First-principles data

* A-La2O3, pair made of a N-on-O substitution and a N-on-O substitution, charge +2, spin 1, on the O site with 6 La at a mean 2.73 Å and the O site with 4 La at a mean 2.39 Å, about Cs symmetry, nucleus: La with 6 O at 2.31 to 2.75 Å and 1 N at 2.70 Å, 2.7 Å from the atom with the most spin: DD-PBE0 on HSE06 geometries (remark: the isotropic part lacks core polarization) isotropic hyperfine constant a_iso of ¹³⁹La 31.3 MHz, axial component T of the ¹³⁹La A-tensor (A∥ = a_iso + 2T) 7.16 MHz